{"formula": "aqueous-phase [Pt(NO3)(OH)3(H2O)2]", "case": "octahedral, singlet, ligand bound by 1 O; ligand, in any protonation state: nitrate", "xc": "B3LYP-D4/C-PCM with 12 explicit outer waters", "mean bond length from Pt to the ligand's O [Å]": 2.081, "mean bond length from Pt to hydroxide [Å]": 1.981, "mean bond length from Pt to water [Å]": 2.056, "number of hydrogen bonds donated to the outer waters": 6, "number of hydrogen bonds accepted from the outer waters": 7}